DFT results

HSE06 run on diamond cubic Si (space group Fd-3m), interstitial Sc, net spin 1 μB at charge +2 and 2 μB at charge +1 (remark: the spin is unsure; such barriers missed their lab check, and real ones can be far lower) finished: Marcus capture barrier (electron capture at charge +2) = 1.16 eV, Marcus capture barrier (hole capture at charge +1) = 1.01 eV
HISS run on monoclinic hafnium oxide (space group P2_1/c, no. 14), point defect F_i, total spin moment of 1 μB in the 0 charge state and 0 μB in the -1 charge state, with a metastable structure in the -1 charge state (remark: the host also self-traps holes; such barriers missed their lab check, and real ones can be far lower) finished: Marcus capture barrier (hole capture at charge -1) = 0.02 eV
HSE06 run on beta-silicon nitride, C_Si–H_i pair, total spin moment of 1 μB in the 0 charge state and 0 μB in the -1 charge state, with a metastable structure in the -1 charge state (remark: one charge is never the lowest (negative U); it has rearranged away from the named sites; such barriers missed their lab check, and real ones can be far lower) finished: Marcus capture barrier (hole capture at charge -1) = 1.46 eV
HISS run on wurtzite GaN (space group P63mc), In on Ga's site next to a vacancy of N, net spin 0 μB at charge +3 and 1 μB at charge +2 (remark: such barriers missed their lab check, and real ones can be far lower) finished: Marcus capture barrier (electron capture at charge +3) = 1.93 eV, classical capture barrier from the configuration-coordinate curves (hole capture at charge +2) = 0.05 eV, Marcus capture barrier (hole capture at charge +2) = 0.06 eV